YMn2Si2 (I4/mmm), (001) surface; RPBE (remark: on the Y side of (001), nearest to Si); dissociative adsorption barrier of gas-phase N$_{2}$ (RPBE) 0.48 eV; ΔE‡(N$_{2}$* dissociation, RPBE) 0.76 eV; N$_{2}$ dissociation TS energy (RPBE) 0.48 eV; RPBE energy of N$_{2}$ fragments coadsorbed on neighboring sites -0.04 eV
GdRuSi (P4/nmm), (001) surface; RPBE (remark: on (001), nearest to Si); dissociative adsorption barrier of gas-phase N$_{2}$ (RPBE) 0.59 eV; ΔE‡(N$_{2}$* dissociation, RPBE) 0.85 eV; N$_{2}$ dissociation TS energy (RPBE) 0.59 eV; RPBE energy of N$_{2}$ fragments coadsorbed on neighboring sites -0.76 eV